An In atom (bonded to 5 O; 3.60 Å from the defect) at an O vacancy (charge +2; the missing O was bonded to 2 In, 1 Ga and 1 Zn; nearest metals Zn at 1.9 Å, Ga at 2.0 Å, In at 2.3 Å, In at 3.1 Å and In at 3.6 Å) in low-density a-InGaZnO4 (ρ = 5.24 g/cm³) was studied in HSE06 on r²SCAN geometries (remark: such values missed their lab check, which had only other elements; a learned potential made the glass; includes a lasting rearrangement of the glass), where its indium-115 quadrupolar coupling C_Q equals 185 MHz.